DFT results

Si₄TiZn₂Zr (P4mm); HSE06 hybrid DFT; ΔEf: -0.4 eV atom⁻¹
AuCrO₂ (P6₃/mmc); HISS (remark: not the ground state); net spin moment: 0.8 μ_B/atom